Calculated properties

compound & space group & system & method & remark & result \\
\hline
thermal ALD of TiAl on Al-terminated γ-TiAl(110) from Ti(CH3CH(CH3)O)4, then Al(C2H5)3 & - & doses: 10 Pa for 2 s then 100 Pa for 10 s, with 5 s purges & a mean-field microkinetic model on r²SCAN+rVV10//rev-vdW-DF2 (worse than guessing on published processes) & this model missed its lab check; the model has no sink for the precursor's carbon, so any that stays limits growth; saturation is unsure, as dense layers rebuild the surface; the slab's lower magnetic state isn't used; no growth of TiAl, with solid TiC favoured; that may be false, as this functional puts deposition too far uphill; not yet steady & net per-cycle Al growth at 200 °C 0.045 atoms/nm²; net per-cycle Ti growth at 200 °C 0.00 atoms/nm² \\
CH2CN(ads) → CHCN(ads) + H(ads) on TiN(100) with mixed N/Ti termination & - & - & RPBE//rev-vdW-DF2 & not checked against measurements & ΔEr (each adsorbed species calculated separately) 1.27 eV \\
gas-phase reaction TaCl4(OtBu) → TaCl3(OtBu) + Cl & - & - & r²SCAN-D4//PBE0-D3(BJ) & - & bond dissociation enthalpy, ΔH_298 388.1 kJ mol⁻¹ \\
SiO2 (amorphous, Si-CH3 coverage 4.1 nm⁻²) & - & etch step (*O)3Si(CH3) + HCl(g) → (*O)2SiCl(CH3) + *OH (HCl breaking the Si-O back bond), at the Si atom initially coordinated to three O at 1.62, 1.64 and 1.67 Å and one C at 1.85 Å, breaking the 1.62 Å bond, 1.45 nm² supercell & r²SCAN+rVV10 & one patch of a glass that a learned potential made; one site of one small amorphous model; the saddle covers only part of the step & Δμ⊥ per cell (initial surface → TS, outward positive) -0.23 e Å \\
an adlayer of Al(CH3) on Mo(321) & - & 1.11 nm² cell & optB88-vdW//rev-vdW-DF2 & not checked against measurements & mean reaction energy per adsorbate for forming the adlayer from Al(s), CH4(g) and H2(g), at 10.8 nm⁻² -0.66 eV; mean reaction energy per adsorbate for forming the adlayer from Al(s), CH4(g) and H2(g), at 11.7 nm⁻² -0.49 eV; mean reaction energy per adsorbate for forming the adlayer from Al(s), CH4(g) and H2(g), at 12.6 nm⁻² -0.32 eV \\
a-HfSiO4 & - & reaction Si-O + H2O → Si-OH + H-O of one molecule with one Si-O bond, at one 1.59 Å bond between the attacked Si (bonded to 4 O) and the leaving O (bonded to 1 Si and 1 Hf, bond angle 117°), selected for its low transition state & PBE0-D3(BJ) on r²SCAN+rVV10 geometries & a learned potential made the glass; the attacked bond doesn't fully break & calculated transition-state band gap at Γ 6.86 eV; calculated HOMO–LUMO gap of the product cell at Γ 6.78 eV \\
amorphous gallium zinc oxide with an atomic Ga:Zn ratio of 1:1 & - & O atom (bonded to 2 Ga and 1 Zn; 2.95 Å from the defect) at an O vacancy holding two H (charge +2; as one H on metal and a hydroxyl; the missing O was bonded to 2 Ga and 2 Zn; nearest metals Ga at 1.8 Å, Zn at 2.6 Å, Zn at 2.9 Å, Ga at 3.0 Å and Zn at 3.1 Å) & LAK on r²SCAN geometries & such values missed their lab check; a learned potential made the glass & C_Q(¹⁷O) 4.94 MHz \\
P42/nmc tetragonal ZrO2, Mg on 3.12% of cation sites, compensating O vacancies on 1.56% of O sites & - & on a (111) polar-phase template at +3% epitaxial strain, in its own energetically favored orientation, one Zr31MgO63 quasirandom configuration & r²SCAN+rVV10 & this method missed its lab check; the polar phase is strongly distorted; the tetragonal cell is distorted, and is tetragonal only on average & film energy relative to the polar orthorhombic phase (Pca2_1) film -11.0 meV per formula unit \\
Al(iPr-amd)(C2H5)2* → Al(C2H5)2* + iPr-amd* on Al/Co-terminated CoAl(110) & - & iPr-amd: N,N'-diisopropylacetamidinate & rev-vdW-DF2 & - & dTS(Al-N), breaking bond 2.78 Å; magnitude of the TS imaginary frequency with the slab atoms held fixed 59 cm⁻¹; net Bader charge of the adsorbate at the transition state -0.25 e; ZPE correction to the forward barrier -0.01 eV \\
TiSi2 & Fddd & randomly placed B atoms on Si sites, 6.2 per 100 lattice sites, or 9% of the Si sites, atoms at rest, averaged over directions & PBEsol + Kubo-Greenwood & not checked against measurements & ρ_res 19.1 μΩ-cm; ρ_res/c (c = defect concentration) 3.1 μΩ cm per % of sites \\
wz-Al0.75Sc0.25N with a cation-site La concentration of 8.33% & - & (0001) film, -3% epitaxial strain, one Al32Sc12La4N48 SQS supercell & r2SCAN meta-GGA & not checked against measurements & a-axis lattice parameter 3.197 Å; cell length c 5.253 Å \\
amorphous ZrO2 MIM capacitor with Pt(111) electrodes & - & model's 45 Pt atoms bonded to twelve Pt in the electrode in a stack & PBEsol on r²SCAN geometries & atoms' shifts narrowly missed their lab check; one small model of the interface & average initial-state shift of the platinum 4f binding energy with respect to its mean value inside the electrode -0.06 eV; lowest platinum 4f core-level binding-energy shift (initial state) from the average over the interior of the electrode -0.16 eV; upper end of the range of initial-state Pt 4f XPS shifts relative to the mean line within the electrode 0.07 eV \\